{"compound": "Mg15CoO16", "space_group": "R-3m, no. 166", "method": "r2SCAN+U", "formation energy [eV per atom]": -2.93}